* non-crystalline In–Ga–Zn oxide with [In]:[Ga]:[Zn] = 1:4:1, O atom (bonded to 3 Ga; 3.69 Å from the defect) at an O vacancy holding two H (charge +2; as one H on metal and a hydroxyl; the missing O was bonded to 3 Ga and 1 Zn; nearest metals Ga at 1.8 Å, Ga at 2.0 Å, Ga at 2.4 Å, Zn at 2.7 Å and Ga at 3.5 Å): LAK on r2SCAN geometries (remark: such values missed their lab check; a learned potential made the glass) quadrupole coupling C_Q of ¹⁷O 5.05 MHz
* non-crystalline In–Ga–Zn oxide with [In]:[Ga]:[Zn] = 1:1:2, O atom (bonded to 1 In, 1 Ga and 1 Zn; 2.73 Å from the defect) at an O vacancy with one H 2.2 Å away (charge -1; as H on metal; the missing O was bonded to 2 Ga and 1 Zn; the metals nearest to the vacant site are Ga at 1.6 Å, Zn at 1.7 Å, Ga at 2.7 Å, Zn at 3.1 Å and Zn at 3.2 Å): r2SCAN meta-GGA (remark: such values missed their lab check; a learned potential made the glass; metals trap two of the electrons, and in HSE06 such forms are almost never as stable as charge +1; includes a lasting rearrangement of the glass) quadrupole coupling C_Q of ¹⁷O 5.56 MHz, field-gradient asymmetry η 0.61
* low-density amorphous InGaZnO$_{4}$ (4.75 g/cm³), O atom (bonded to 2 In, 1 Ga and 1 Zn; 2.43 Å from the defect) at an O vacancy (charge +2; the missing O was bonded to 1 In, 1 Ga and 2 Zn; nearest metals Zn at 1.9 Å, Ga at 2.2 Å, In at 2.6 Å, Zn at 2.7 Å and Zn at 3.0 Å): HSE06 on r2SCAN geometries (remark: such values missed their lab check; a learned potential made the glass; includes a lasting rearrangement of the glass) quadrupole coupling C_Q of ¹⁷O -1.03 MHz
* gallium zinc oxide (amorphous, 2 Ga per 1 Zn), O atom (bonded to 2 Ga and 1 Zn at 1.83 to 1.98 Å) (the lower in coupling of 2 such), defect-free, quenched sample 8: r2SCAN with semicore states (remark: such values missed their lab check; a learned potential made the glass; the sign means little, as η is near 1) quadrupole coupling C_Q of ¹⁷O -5.67 MHz
* non-crystalline In–Ga–Zn oxide with [In]:[Ga]:[Zn] = 1:2:1, O atom (bonded to 1 In and 3 Ga; 3.21 Å from the defect) at interstitial H (charge -1; as a hydroxyl; nearest metals Ga at 2.5 Å, Ga at 2.5 Å, Ga at 2.8 Å, In at 2.8 Å and In at 3.0 Å): HSE06 on r2SCAN geometries (remark: such values missed their lab check; a learned potential made the glass; it may ionize in a larger cell; metals trap two of the electrons, and in HSE06 such forms are almost never as stable as charge +1; includes a lasting rearrangement of the glass) quadrupole coupling C_Q of ¹⁷O 3.15 MHz
* non-crystalline In–Ga–Zn oxide with [In]:[Ga]:[Zn] = 2:1:3, O atom (bonded to 1 In, 1 Ga and 2 Zn; 3.80 Å from the defect) at interstitial H (charge +1; as a hydroxyl; nearest metals Zn at 2.3 Å, Ga at 2.5 Å, Ga at 2.6 Å, In at 2.6 Å and In at 2.9 Å): LAK on r2SCAN geometries (remark: such values missed their lab check; a learned potential made the glass) quadrupole coupling C_Q of ¹⁷O 2.27 MHz
* indium zinc oxide (amorphous, 5 In per 1 Zn), O atom (bonded to 3 In and 1 Zn; 3.28 Å from the defect) at interstitial H (charge +1; as a hydroxyl; nearest metals Zn at 2.3 Å, Zn at 2.3 Å, In at 2.5 Å, In at 2.6 Å and In at 2.7 Å): HSE06 on r2SCAN geometries (remark: such values missed their lab check; a learned potential made the glass) quadrupole coupling C_Q of ¹⁷O -3.01 MHz
* amorphous In-Ga-Zn oxide (In:Ga:Zn = 3:1:1), O atom (bonded to 2 In and 1 Ga; 3.52 Å from the defect) at interstitial H (charge +1; as a hydroxyl; nearest metals Zn at 2.2 Å, In at 2.4 Å, In at 2.6 Å, Ga at 2.6 Å and In at 2.9 Å): r2SCAN meta-GGA (remark: such values missed their lab check; a learned potential made the glass) quadrupole coupling C_Q of ¹⁷O 3.45 MHz, field-gradient asymmetry η 0.78
* amorphous In-Zn oxide (In:Zn = 2:1), O atom (bonded to 2 In and 1 Zn at 1.94 to 2.10 Å), defect-free, quenched sample 3: r2SCAN with semicore states (remark: such values missed their lab check; a learned potential made the glass) quadrupole coupling C_Q of ¹⁷O 5.09 MHz
* indium gallium oxide (amorphous, 1 In per 2 Ga), O atom (bonded to 3 Ga; 2.36 Å from the defect) at an O vacancy (charge 0; the missing O was bonded to 3 Ga; nearest metals Ga at 1.5 Å, Ga at 1.5 Å, Ga at 2.4 Å, Ga at 3.0 Å and Ga at 3.0 Å): LAK on r2SCAN geometries (remark: such values missed their lab check; a learned potential made the glass) quadrupole coupling C_Q of ¹⁷O 6.00 MHz
* amorphous Ga-Zn oxide (Ga:Zn = 5:1), O atom (bonded to 2 Ga and 1 Zn; 2.82 Å from the defect) at an O vacancy with one H 2.2 Å away (charge -1; as H on metal; the missing O was bonded to 2 Ga and 1 Zn; the metals nearest to the vacant site are Ga at 1.4 Å, Ga at 1.6 Å, Zn at 2.4 Å, Ga at 2.7 Å and Zn at 3.1 Å): HSE06 on r2SCAN geometries (remark: such values missed their lab check; a learned potential made the glass; metals trap two of the electrons) quadrupole coupling C_Q of ¹⁷O 5.47 MHz
* indium gallium oxide (amorphous, 2 In per 1 Ga), O atom (bonded to 2 In and 1 Ga; 3.11 Å from the defect) at an O vacancy holding one H (charge -1; as H on metal; the missing O was bonded to 1 In and 2 Ga; nearest metals Ga at 1.7 Å, Ga at 1.9 Å, In at 1.9 Å, In at 3.2 Å and In at 3.3 Å): HSE06 on r2SCAN geometries (remark: such values missed their lab check; a learned potential made the glass; it may ionize in a larger cell; metals trap two of the electrons, and in HSE06 such forms are almost never as stable as charge +1) quadrupole coupling C_Q of ¹⁷O 4.94 MHz
* non-crystalline In–Ga–Zn oxide with [In]:[Ga]:[Zn] = 1:3:6, O atom (bonded to 3 Ga; 2.65 Å from the defect) at an O vacancy holding one H (charge -1; as H on metal; the missing O was bonded to 1 In, 1 Ga and 2 Zn; nearest metals Zn at 1.9 Å, Zn at 2.0 Å, Ga at 2.0 Å, In at 2.2 Å and Zn at 2.8 Å): LAK on r2SCAN geometries (remark: such values missed their lab check; a learned potential made the glass; it may ionize in a larger cell; metals trap two of the electrons, and in HSE06 such forms are almost never as stable as charge +1) quadrupole coupling C_Q of ¹⁷O 4.52 MHz
* non-crystalline In–Ga–Zn oxide with [In]:[Ga]:[Zn] = 2:1:2, O atom (bonded to 3 In; 3.87 Å from the defect) at interstitial H (charge -1; as H on metal; nearest metals In at 1.8 Å, Zn at 1.9 Å, Ga at 2.7 Å, Zn at 2.8 Å and In at 3.6 Å): HSE06 on r2SCAN geometries (remark: such values missed their lab check; a learned potential made the glass; usually not the lowest form at this charge; includes a lasting rearrangement of the glass) quadrupole coupling C_Q of ¹⁷O 4.74 MHz
* amorphous In-Zn oxide (In:Zn = 1:3), O atom (bonded to 3 Zn; to 4 Zn without the defect; 1.65 Å from the defect) at interstitial H (charge +1; as a hydroxyl; nearest metals Zn at 2.4 Å, Zn at 2.5 Å, In at 2.6 Å, In at 2.9 Å and Zn at 2.9 Å): HSE06 on r2SCAN geometries (remark: such values missed their lab check; a learned potential made the glass; includes a lasting rearrangement of the glass) quadrupole coupling C_Q of ¹⁷O 3.85 MHz
* non-crystalline In–Ga–Zn oxide with [In]:[Ga]:[Zn] = 2:3:1, O atom (bonded to 2 In and 2 Ga; 2.83 Å from the defect) at an O vacancy holding one H (charge +1; as H on metal; the missing O was bonded to 1 In and 2 Ga; nearest metals Ga at 1.8 Å, In at 2.2 Å, Ga at 2.5 Å, Ga at 3.4 Å and Ga at 3.8 Å): LAK on r2SCAN geometries (remark: such values missed their lab check; a learned potential made the glass) quadrupole coupling C_Q of ¹⁷O -3.21 MHz
* indium gallium oxide (amorphous, 1 In per 5 Ga), O atom (bonded to 1 In and 2 Ga; 2.86 Å from the defect) at an O vacancy holding two H (charge 0; as two H on metals; the missing O was bonded to 1 In and 2 Ga; nearest metals Ga at 1.6 Å, Ga at 2.1 Å, In at 2.4 Å, Ga at 3.2 Å and Ga at 3.6 Å): r2SCAN meta-GGA (remark: such values missed their lab check; a learned potential made the glass) quadrupole coupling C_Q of ¹⁷O 5.22 MHz, field-gradient asymmetry η 0.43
* indium zinc oxide (amorphous, 1 In per 2 Zn), O atom (bonded to 2 In and 2 Zn at 1.95 to 2.21 Å), defect-free, quenched sample 3: LAK on r2SCAN geometries (remark: such values missed their lab check; a learned potential made the glass) quadrupole coupling C_Q of ¹⁷O -1.38 MHz
* gallium zinc oxide (amorphous, 1 Ga per 5 Zn), O atom (bonded to 1 Ga and 2 Zn; 1.61 Å from the defect) at interstitial H (charge +1; as a hydroxyl; nearest metals Ga at 2.4 Å, Zn at 2.4 Å, Zn at 2.5 Å, Ga at 2.6 Å and Zn at 2.7 Å): LAK on r2SCAN geometries (remark: such values missed their lab check; a learned potential made the glass) quadrupole coupling C_Q of ¹⁷O 3.20 MHz
* gallium zinc oxide (amorphous, 1 Ga per 2 Zn), O atom (bonded to 1 Ga and 2 Zn; 3.60 Å from the defect) at an O vacancy holding two H (charge +2; as one H on metal and a hydroxyl; the missing O was bonded to 2 Ga and 1 Zn; nearest metals Ga at 1.9 Å, Ga at 1.9 Å, Ga at 2.9 Å, Zn at 3.0 Å and Zn at 3.3 Å): r2SCAN meta-GGA (remark: such values missed their lab check; a learned potential made the glass) quadrupole coupling C_Q of ¹⁷O 4.44 MHz, field-gradient asymmetry η 0.48
* amorphous-phase Ga$_{2}$O$_{3}$, O atom (bonded to 3 Ga; 3.36 Å from the defect) at an O vacancy (charge +2; the missing O was bonded to 3 Ga; nearest metals Ga at 1.6 Å, Ga at 2.0 Å, Ga at 2.1 Å, Ga at 3.6 Å and Ga at 3.6 Å): HSE06 on r2SCAN geometries (remark: such values missed their lab check; a learned potential made the glass; includes a lasting rearrangement of the glass) quadrupole coupling C_Q of ¹⁷O 6.82 MHz
* indium gallium oxide (amorphous, 3 In per 1 Ga), O atom (bonded to 4 In; 3.01 Å from the defect) at an O vacancy holding one H (charge -1; as H on metal; the missing O was bonded to 4 In; nearest metals In at 1.7 Å, In at 2.3 Å, In at 2.4 Å, In at 2.7 Å and In at 3.2 Å): HSE06 on r2SCAN geometries (remark: such values missed their lab check; a learned potential made the glass; it may ionize in a larger cell; metals trap two of the electrons, and in HSE06 such forms are almost never as stable as charge +1) quadrupole coupling C_Q of ¹⁷O 2.23 MHz
* non-crystalline In–Ga–Zn oxide with [In]:[Ga]:[Zn] = 10:1:1, O atom (bonded to 4 In; 3.57 Å from the defect) at an O vacancy (charge 0; the missing O was bonded to 3 In and 1 Ga; nearest metals Ga at 1.5 Å, In at 2.2 Å, In at 2.2 Å, In at 2.8 Å and In at 3.6 Å): LAK on r2SCAN geometries (remark: such values missed their lab check; a learned potential made the glass; the structure isn't a minimum in HSE06; includes a lasting rearrangement of the glass; the sign means little, as η is near 1) quadrupole coupling C_Q of ¹⁷O 0.47 MHz
* indium gallium oxide (amorphous, 1 In per 1 Ga), O atom (bonded to 2 In and 2 Ga at 1.85 to 2.49 Å), defect-free, quenched sample 7: LAK on r2SCAN geometries (remark: such values missed their lab check; a learned potential made the glass) quadrupole coupling C_Q of ¹⁷O 3.19 MHz
* amorphous In-Ga-Zn oxide (In:Ga:Zn = 4:1:1), O atom (bonded to 4 In at 2.16 to 2.41 Å), defect-free, quenched sample 5: r2SCAN with semicore states (remark: such values missed their lab check; a learned potential made the glass; the sign means little, as η is near 1) quadrupole coupling C_Q of ¹⁷O 1.50 MHz
* indium zinc oxide (amorphous, 1 In per 5 Zn), O atom (bonded to 4 Zn at 1.92 to 1.98 Å), defect-free, quenched sample 3: LAK on r2SCAN geometries (remark: such values missed their lab check; a learned potential made the glass; the sign means little, as η is near 1) quadrupole coupling C_Q of ¹⁷O -2.14 MHz